Simulation summary

We ran transition-state theory on r²SCAN+rVV10 on the reaction SiH2Cl2(g) + H* → SiH2Cl* + HCl(g) (exchange with a surface group; the molecule's Si atom gives one of its own H atoms to the leaving group, and takes the surface's) at a surface Si atom on 4H-SiC(11$\bar{2}$0) surface covered with H atoms (slab area 1.07 nm² per cell) (remark: not checked against measurements; a lower path may exist) and found that its log10 of the gas-surface reaction rate per available site (s⁻¹) at a reactant partial pressure of 1 Torr and 1100 °C is -5.5, its log10 of the gas-surface reaction rate per available site (s⁻¹) at a reactant partial pressure of 1 Torr and 1350 °C is -4.0 and its log10 of the gas-surface reaction rate per available site (s⁻¹) at a reactant partial pressure of 1 Torr and 1600 °C is -2.9. When the etch step (*Si)3Si• + PF5(g) → (*Si)3SiF + PF4(g) (the dangling bond taking F from PF5) on Si(111):F with one F per top Si (1.15 nm^2 surface supercell) is calculated with transition-state theory on HSE06-D3(BJ)//r²SCAN+rVV10 with a ωB97M-V cluster correction (remark: r2SCAN+rVV10 missed its lab check on barriers; a structure isn't fully relaxed; semilocal DFT tends to lower or remove radicals' barriers), the base-10 logarithm of the forward rate per unoccupied site in s⁻¹, from the gas at 1 Torr, 25 °C is -13.4, the base-10 logarithm of the forward rate per unoccupied site in s⁻¹, from the gas at 1 Torr, 250 °C is -7.0 and the base-10 logarithm of the forward rate per unoccupied site in s⁻¹, from the gas at 1 Torr, 600 °C is -3.4. We ran transition-state theory on HSE06-D3(BJ)//r²SCAN+rVV10 with a ωB97M-V cluster correction on the etch step (*O)2SiF2 + Cl(g) → (*O)SiClF2 + *O• (Cl• breaking the Si-O back bond, from the Si side) on amorphous SiO$_{2}$ surface with an F coverage of 4.1 nm⁻² (four-coordinate silicon site, initial bond distances 1.56 and 1.58 Å to fluorine, 1.60 and 1.61 Å to oxygen, 1.45 nm² cell) (remark: r2SCAN+rVV10 missed its lab check on barriers; a lower path may exist; one patch of a glass that a learned potential made; one site of one small amorphous model; semilocal DFT tends to lower or remove radicals' barriers; the surface is metastable, as it has a lower form; without the halogen atom's spin-orbit coupling) and found that its base-10 logarithm of the forward rate per unoccupied site in s⁻¹, from the gas at 1 Torr, 25 °C is -25.1, its base-10 logarithm of the forward rate per unoccupied site in s⁻¹, from the gas at 1 Torr, 250 °C is -12.4 and its base-10 logarithm of the forward rate per unoccupied site in s⁻¹, from the gas at 1 Torr, 600 °C is -5.6. We ran transition-state theory on rev-vdW-DF2//r²SCAN+rVV10 on the reaction NH3(g) + H* → NH2* + H2(g) (exchange with a surface group; the molecule's H atom bonds to the surface group's H atom, and the rest of the molecule stays on the surface) at a surface In atom on otherwise clean InN(10-10) (1.61 nm² cell) (remark: not checked against measurements; a lower path may exist) and found that its log10 of the rate in s⁻¹ per unoccupied site for gas-phase reactant at 1 Torr crossing the barrier at 400 °C is 1.2, its log10 of the rate in s⁻¹ per unoccupied site for gas-phase reactant at 1 Torr crossing the barrier at 550 °C is 1.6, its log10 of the rate in s⁻¹ per unoccupied site for gas-phase reactant at 1 Torr crossing the barrier at 700 °C is 1.9, its log₁₀ of the first-order rate constant for reaction from the adsorbed state, in s⁻¹, at 400 °C is 2.2, its log₁₀ of the first-order rate constant for reaction from the adsorbed state, in s⁻¹, at 550 °C is 4.3 and its log₁₀ of the first-order rate constant for reaction from the adsorbed state, in s⁻¹, at 700 °C is 5.8. We ran transition-state theory on r²SCAN+rVV10 on the etch step NF3(g) → F (on 1 Si) + NF2 (on 1 Ge) (NF3 breaking its N-F bond) on bare Si$_{0.5}$Ge$_{0.5}$(100) in the p(2×2) buckled-dimer reconstruction (supercell cross-section 1.22 nm²) (remark: not checked against measurements; one random arrangement of the alloy) and found that its log10 of the forward rate per vacant site (s⁻¹) from the gas at a reactant partial pressure of 1 Torr and 25 °C is 3.8, its log10 of the forward rate per vacant site (s⁻¹) from the gas at a reactant partial pressure of 1 Torr and 250 °C is 3.2, its log10 of the forward rate per vacant site (s⁻¹) from the gas at a reactant partial pressure of 1 Torr and 600 °C is 3.2, its base-10 logarithm of the first-order rate constant in s⁻¹ for reaction of the adsorbed reactant at 25 °C is 10.5, its base-10 logarithm of the first-order rate constant in s⁻¹ for reaction of the adsorbed reactant at 250 °C is 11.6 and its base-10 logarithm of the first-order rate constant in s⁻¹ for reaction of the adsorbed reactant at 600 °C is 12.2. When the etch step (*Ge)GeBr3 + H2O(g) → *GeH + GeBr3(OH)(g) (H2O breaking the last Ge-Ge back bond) on H/Ge(111) at a coverage of one H on every top-layer Ge atom (supercell cross-section 1.25 nm²) is calculated with transition-state theory on r²SCAN+rVV10 (remark: this method missed its lab check on barriers; a barrierless path may exist; a lower path may exist), the log10 of the forward rate per vacant site (s⁻¹) from the gas at a reactant partial pressure of 1 Torr and 25 °C is -30.7, the log10 of the forward rate per vacant site (s⁻¹) from the gas at a reactant partial pressure of 1 Torr and 250 °C is -16.5, the log10 of the forward rate per vacant site (s⁻¹) from the gas at a reactant partial pressure of 1 Torr and 600 °C is -8.8, the base-10 logarithm of the first-order rate constant in s⁻¹ for reaction of the adsorbed reactant at 25 °C is -26.0, the base-10 logarithm of the first-order rate constant in s⁻¹ for reaction of the adsorbed reactant at 250 °C is -10.3 and the base-10 logarithm of the first-order rate constant in s⁻¹ for reaction of the adsorbed reactant at 600 °C is -2.0. When the ligand transfer F* + SiHCl(CH3)2 → H* + SiFCl(CH3)2, which hands H to a top Al atom (originally bonded to 4 F and 2 O) on AlOF in amorphous form (1.39 nm^2 surface supercell) is calculated with transition-state theory on rev-vdW-DF2//r²SCAN+rVV10 (remark: r2SCAN+rVV10 missed its lab check on barriers; a lower path may exist; one site of one small amorphous model; the barrier may be largely the molecule's release from another site; the starting site has a lower form), the base-10 logarithm of the forward rate per unoccupied site in s⁻¹, from the gas at 1 Torr, 150 °C is -12.8, the base-10 logarithm of the forward rate per unoccupied site in s⁻¹, from the gas at 1 Torr, 250 °C is -10.4, the base-10 logarithm of the forward rate per unoccupied site in s⁻¹, from the gas at 1 Torr, 350 °C is -8.8, the log10 of the first-order rate constant in s⁻¹ for reaction of the adsorbed reactant at 150 °C is -8.8, the log10 of the first-order rate constant in s⁻¹ for reaction of the adsorbed reactant at 250 °C is -4.9 and the log10 of the first-order rate constant in s⁻¹ for reaction of the adsorbed reactant at 350 °C is -2.3. When the ligand transfer F* + HI → I* + HF, which hands I to a top Al atom (originally bonded to 2 O and 2 F) on amorphous Al$_{2}$O$_{3}$ surface with an F coverage of 7.2 nm⁻² (1.11 nm^2 surface supercell) is calculated with transition-state theory on rev-vdW-DF2//r²SCAN+rVV10 (remark: r2SCAN+rVV10 missed its lab check on barriers; a lower path may exist; one patch of a glass that a learned potential made; the barrier may be largely the molecule's release from another site; the surface is metastable, as it has a lower form), the base-10 logarithm of the forward rate per unoccupied site in s⁻¹, from the gas at 1 Torr, 150 °C is -1.4, the base-10 logarithm of the forward rate per unoccupied site in s⁻¹, from the gas at 1 Torr, 250 °C is -0.7, the base-10 logarithm of the forward rate per unoccupied site in s⁻¹, from the gas at 1 Torr, 350 °C is -0.2, the log10 of the first-order rate constant in s⁻¹ for reaction of the adsorbed reactant at 150 °C is 3.0, the log10 of the first-order rate constant in s⁻¹ for reaction of the adsorbed reactant at 250 °C is 4.8 and the log10 of the first-order rate constant in s⁻¹ for reaction of the adsorbed reactant at 350 °C is 6.0. We ran transition-state theory on HSE06-D3(BJ)//r²SCAN+rVV10 on the reaction SiH4(g) → SiH3* + H* (dissociative adsorption) at the two atoms of one dimer (bare As and bare As) on clean β2(2×4)-reconstructed InAs(001) (dimer of the uppermost layer, lateral cell area of 2.96 nm²) (remark: r2SCAN+rVV10 missed its lab check on barriers) and found that its log10 of the rate in s⁻¹ per unoccupied site for gas-phase reactant at 1 Torr crossing the barrier at 400 °C is -6.8, its log10 of the rate in s⁻¹ per unoccupied site for gas-phase reactant at 1 Torr crossing the barrier at 550 °C is -4.9, its log10 of the rate in s⁻¹ per unoccupied site for gas-phase reactant at 1 Torr crossing the barrier at 700 °C is -3.5, its log₁₀ of the first-order rate constant for reaction from the adsorbed state, in s⁻¹, at 400 °C is -0.9, its log₁₀ of the first-order rate constant for reaction from the adsorbed state, in s⁻¹, at 550 °C is 1.5 and its log₁₀ of the first-order rate constant for reaction from the adsorbed state, in s⁻¹, at 700 °C is 3.2. When the etch step (*C)3CH + CH3(g) → (*C)3C• + CH4(g) (CH3• taking H) on diamond(111) bearing one H atom on each of its top C atoms (supercell cross-section 0.88 nm²) is calculated with transition-state theory on HSE06-D3(BJ)//r²SCAN+rVV10 with a ωB97M-V cluster correction (remark: r2SCAN+rVV10 missed its lab check on barriers; semilocal DFT tends to lower or remove radicals' barriers), the log10 of the forward rate per vacant site (s⁻¹) from the gas at a reactant partial pressure of 1 Torr and 25 °C is -2.9, the log10 of the forward rate per vacant site (s⁻¹) from the gas at a reactant partial pressure of 1 Torr and 250 °C is 0.0, the log10 of the forward rate per vacant site (s⁻¹) from the gas at a reactant partial pressure of 1 Torr and 600 °C is 1.7 and the base-10 logarithm of the first-order rate constant in s⁻¹ for reaction of the adsorbed reactant at 25 °C is 4.0. We ran transition-state theory on HSE06-D3(BJ)//r²SCAN+rVV10 on the reaction N-SiH2(NEt2)* + N2H4 → N-SiH2(NHNH2)* + HNEt2 (co-reactant's ligand exchange; following N-H* + SiH2(NEt2)2 → N-SiH2(NEt2)* + HNEt2; the grafted Si is bonded to one NH of the surface) on (0001) face of β-Si$_{3}$N$_{4}$ bearing 6.0 NH$_{2}$ and 6.0 NH per 100 Å² (slab area 1.50 nm² per cell) (remark: r2SCAN+rVV10 missed its lab check on barriers) and found that its log10 of the gas-surface reaction rate per available site (s⁻¹) at a reactant partial pressure of 1 Torr and 100 °C is -11.9, its log10 of the gas-surface reaction rate per available site (s⁻¹) at a reactant partial pressure of 1 Torr and 200 °C is -9.0, its log10 of the gas-surface reaction rate per available site (s⁻¹) at a reactant partial pressure of 1 Torr and 300 °C is -7.1, its log10 of the gas-surface reaction rate per available site (s⁻¹) at a reactant partial pressure of 1 Torr and 400 °C is -5.7, its log10 of the first-order rate constant in s⁻¹ for barrier crossing from the adsorbed state at 100 °C is -6.4 and its log10 of the first-order rate constant in s⁻¹ for barrier crossing from the adsorbed state at 200 °C is -2.5. We ran transition-state theory on r²SCAN+rVV10 on the reaction SbH3(g) → SbH2* + H* (dissociative adsorption; SbH2 goes to the Ga atom and H to the As atom) at two bonded surface atoms (bare Ga and bare As) on bare GaAs(110) surface (periodic surface cell, 1.35 nm²) (remark: this method missed its lab check on barriers) and found that its log10 of the rate in s⁻¹ per unoccupied site for gas-phase reactant at 1 Torr crossing the barrier at 400 °C is -0.1, its log10 of the rate in s⁻¹ per unoccupied site for gas-phase reactant at 1 Torr crossing the barrier at 550 °C is 0.5, its log10 of the rate in s⁻¹ per unoccupied site for gas-phase reactant at 1 Torr crossing the barrier at 700 °C is 0.8, its log₁₀ of the first-order rate constant for reaction from the adsorbed state, in s⁻¹, at 400 °C is 5.9, its log₁₀ of the first-order rate constant for reaction from the adsorbed state, in s⁻¹, at 550 °C is 7.2 and its log₁₀ of the first-order rate constant for reaction from the adsorbed state, in s⁻¹, at 700 °C is 8.1.